HSE06 run on wz-AlN:Li,Hf with 8.33% Li and 16.7% Hf as percentages of all cation sites, cell and ions relaxed to zero stress, one Al₃₆Hf₈Li₄N₄₈ SQS cell, single ferroelectric domain (remark: the same calculation in r2SCAN+rVV10 missed its lab check) finished: 33 component of the piezoelectric strain tensor d = 16.9 pm/V, 31 component of the piezoelectric strain tensor d = -6.0 pm/V, 15 component of the piezoelectric strain tensor d = -3.7 pm/V, effective piezoelectric coefficient d33,f of a clamped film along c = 10.60 pm/V
PBE0-D3(BJ) run on gaseous SnMe3(OiPr) finished: electric dipole moment = 1.85 D, ε_HOMO = -6.96 eV, calculated E_gap (HOMO-LUMO) = 6.53 eV, zero-point vibrational energy = 539.4 kJ/mol, standard molar entropy at 298 K = 499 J/(mol K), harmonic wavenumber of the most intense infrared absorption = 778 cm^-1
HSE06 run on GaN, Mn substitutional on Ga next to a Ga vacancy (Mn_Ga–V_Ga), total magnetic moment 4 μB for q = +1 and 5 μB for q = 0 (remark: the spin is unsure; a lower electronic state was found; such values missed their lab check) finished: reorganization energy in charge state +1, from the optimized geometry of charge state 0 = 0.66 eV, S_HR in charge state +1, from the geometry of charge state 0 = 11, effective mode energy in charge state +1, one-dimensional +1/0 configuration coordinate = 54 meV, reorganization energy in charge state 0, from the optimized geometry of charge state +1 = 0.78 eV, S_HR in charge state 0, from the geometry of charge state +1 = 14, effective mode energy in charge state 0, one-dimensional +1/0 configuration coordinate = 53 meV
rev-vdW-DF2 on r²SCAN+rVV10 geometries run on single Zr atom on free-standing graphene with a mono-H-terminated divacancy (4 rim atoms, one H each) (remark: not checked against measurements; leaving the opening costs more) finished: through-sheet diffusion barrier from where the atom lands = 1.25 eV